an O vacancy with added NH near the interface of SiO2 on the polar faces of 4H-SiC (model 3) (0.8 Å into the amorphous SiO2 from interface 1, the Si face, (0001), of 4H-SiC against SiO2) was studied in HSE06 (remark: one site in one model; the passivant doesn't stay bonded at the defect; its rebonding leaves an atom further out short of a bond; this method missed its lab check), where its isotropic Si-29 hyperfine coupling of the atom with the most spin (charge state -1) equals -647.4 MHz.
Within HSE06, a Si vacancy–H complex near the HfSiO4/Si(001) interface (3.1 Å beneath the top (001) surface of Si in contact with HfSiO4, interface 1) (remark: one site in one model; this method missed its lab check) is found to have an isotropic Si-29 hyperfine coupling of the atom with the most spin (charge state 0) of -252.1 MHz.
Within HSE06, Sb on Si's site near the interface of SiO2 on Si0.75Ge0.25(001) strained to Si (interface 1, depth 1.7 Å into a-SiO2, 4 oxygen neighbors) (remark: one site in one model; this method missed its lab check) is found to have an isotropic Si-29 hyperfine coupling of the atom with the most spin (charge state 0) of -636.8 MHz.
a vacancy on an O site with 2 Al taking the place of 2 neighbouring Hf near the monoclinic HfO2(001)/a-SiO2 interface (0.2 Å inside the m-HfO2 layer, measured from interface 1) was studied in HSE06 (remark: one site in one model; this method missed its lab check), where its isotropic Si-29 hyperfine coupling of the atom with the most spin (charge state -1) equals -1264.3 MHz.